## Hg2P2Se6 (P-31c, #163)
r2SCAN+rVV10 results
magnetic moment: 0.00 μB/atom

## RbGd2GaS5 (I4/mcm, #140)
r2SCAN+rVV10 results
magnetic moment: 0.00 μB/atom

## NpSc2Hf2Pt5 (Cmcm, #63)
DFT-r2SCAN results
magnetic moment: 0.00 μB/atom

## LiAl3Sb2Te2 (P-4m2, #115)
r2SCAN+rVV10 results
magnetic moment: 0.00 μB/atom

## LiCoAl2 (Fm-3m, #225)
DFT-PBE results
magnetic moment: 0.00 μB/atom

## NdO(OH) (P21, #4)
DFT-r2SCAN results
remark: 4f moments left out
magnetic moment: 0.00 μB/atom

## CsKCoO3 (Cmcm, #63)
r2SCAN+U results
magnetic moment: 0.00 μB/atom

## Ti4PbBi (I4mm)
DFT-r2SCAN results
magnetic moment: 0.25 μB/atom

## BaNiSiO4 (Pna21)
r2SCAN+U results
magnetic moment: 0.00 μB/atom

## Bi3Ni6S5 (Cm, #8)
r2SCAN+rVV10 results
magnetic moment: 0.00 μB/atom

## AgSnF8 (Cm, #8)
DFT-PBE results
magnetic moment: 0.00 μB/atom

## ordered Na0.5Li0.5BeN (Aea2, #41)
DFT-r2SCAN results
magnetic moment: 0.00 μB/atom

## YNi4CuP3 (Cmcm, #63)
DFT-r2SCAN results
magnetic moment: 0.00 μB/atom

## La2CoGe6 (Pm)
DFT-r2SCAN results
remark: the magnetic order is undecided
magnetic moment: 0.00 μB/atom

## TiMn2Pd3Sb3 (Imm2, #44)
r2SCAN+rVV10 results
magnetic moment: 1.00 μB/atom

## Sr2Ru3Si3 (P4/nmm, #129)
DFT-r2SCAN results
magnetic moment: 0.00 μB/atom

## Ti3TcN (Pm-3m)
DFT-r2SCAN results
magnetic moment: 0.12 μB/atom

## LiCu3Ti2O6 (C2/m, #12)
DFT-r2SCAN results
magnetic moment: 0.00 μB/atom

## BaTiS3 (Cm, #8)
DFT-r2SCAN results
magnetic moment: 0.00 μB/atom

## SCl4 (P21/m, #11)
r2SCAN+D4 results
magnetic moment: 0.00 μB/atom

## Mo2CrSi6 (I4/mmm, #139)
DFT-r2SCAN results
magnetic moment: 0.00 μB/atom

## ordered Sn0.5Ge0.5Se0.5S0.5 (R3m, #160)
r2SCAN+rVV10 results
magnetic moment: 0.00 μB/atom

## beta-CuSCN (P63mc, #186)
DFT-r2SCAN results
magnetic moment: 0.00 μB/atom

## NiPt3 (C2/m)
DFT-PBEsol results
magnetic moment: 0.31 μB/atom